- bare W(110), reaction Zr(NMe2)4 → Zr(NMe2)3* + NMe2* (Zr(NMe2)4 = tetrakis(dimethylamido)zirconium) at a full inhibitor layer of acetic acid (bound by AcOH → C2H3O2* + ½ H2; 7.4 per nm²), less one molecule per cell,, 1.48 nm² cell: rev-vdW-DF2//r2SCAN+rVV10 (remark: not checked against measurements; a higher saddle may lie on the way; from a constrained structure, not a true saddle; the inhibitors move aside, over an unknown barrier) transition-state energy relative to the separated reactants 2.79 eV, activation barrier relative to the adsorbed state 3.25 eV, TS energy on the inhibited surface relative to that on the uninhibited surface, each at its best site 5.95 eV
- near-interfacial Na_i defect in a SiO₂/Si₃N₄ stack, 2.9 Å into the amorphous SiO2 from interface 2, bonded to 6 O at charge +1: HISS (remark: one site in one model; shallow levels aren't counted) thermodynamically stable charge state for all Fermi levels in the gap of amorphous Si₃N₄ 1 e
- InGaZnO₄ (indium gallium zinc oxide) in P2/m, #10, oxygen vacancy defect adjacent to an oxygen vacancy defect (Vac_O–Vac_O), cation-ordered structure, O site coordinated by 3 In + 1 Zn (mean distance 2.12 Å) and O site coordinated by 3 In + 1 Zn (mean distance 2.12 Å), total magnetic moment 1 μB for q = +1 and 0 μB for q = 0, metastable configuration at q = 0: HSE06 (remark: one charge is never the lowest (negative U); from an extrapolated curve; such barriers missed their lab check, and real ones can be far lower) Marcus barrier for electron capture in charge state +1 0.22 eV, Marcus-theory energy barrier to hole capture, initial charge 0 0.98 eV
- single Pd atom on free-standing ML 1H-MoSe₂ with a pair of nearest-neighbour vacant Se columns: rev-vdW-DF2 on r2SCAN+rVV10 geometries (remark: the same calculation in r2SCAN+rVV10 missed its lab check) Eb at the lowest-energy site, relative to the free atom (positive = bound) 3.77 eV, transition-state energy for penetration relative to the free atom -3.57 eV, energy at the most stable site relative to an adatom on the pristine sheet -1.60 eV, energy at the through-sheet saddle point with respect to an adatom on the defect-free sheet -1.39 eV
- hydrogen-free a-SiOC containing 9 at.% carbon (Si₄₂C₁₀O₆₄ cell), one NO molecule, lowest-energy solute site in one amorphous cell, centred 3.09 Å from the nearest atom of the solute-free host, minimum solute–host separation r(N–O) = 2.90 Å: rev-vdW-DF2 on r2SCAN+rVV10 geometries (remark: not checked against measurements; the glass is a bond-switching model; the search can miss sites where the gas takes an electron or reacts) E(host + dissolved gas) − E(host) − E(free gas) -0.36 eV
- gaseous InFCl2: r2SCAN+rVV10 ΔE_dimerization per dimer (negative if bound) -2.14 eV
- clean Mo(110), C atom (bonded to H and 2 C, and to 3 Mo of the surface) of intact adsorbed CoCp2, surface coverage 0.89 nm⁻²: RPBE ΔSCF on r2SCAN+rVV10 geometries (remark: its lab check passed, but had no case like this; partly dissociated, with a bond stretched by over 18%) carbon 1s electron binding energy below the Fermi level after calibration against a single experimental peak 284.44 eV
- amorphous SiO₂ with 4.1 OH/nm², reaction O-H* + IMe → O* and (IMe·H)* (IMe = 1,3-dimethylimidazol-2-ylidene), lateral cell area 1.45 nm², under 10 Pa of gas: transition-state theory on ωB97M-V//r2SCAN+rVV10 (remark: r2SCAN+rVV10 missed its lab check on sticking probabilities; no saddle was found; one patch of a glass that a learned potential made; the product can fall back, so it assumes a further step that takes 1 s; the reference surface relaxed to a lower form; the slab has a lower form) log10 of the net rate per site in s⁻¹ at 150 °C, ignoring competing reactions 4.4, log10 of the net rate per site in s⁻¹ at 250 °C, ignoring competing reactions 4.2, log10 of the net rate per site in s⁻¹ at 350 °C, ignoring competing reactions 1.8, log10 of the net rate per site in s⁻¹ at 450 °C, ignoring competing reactions -0.2